Simulation summary

Calculations on orthorhombic Nb5Ir (space group #65) with DFT-PBEsol yield a formation energy of -0.27 eV atom⁻¹.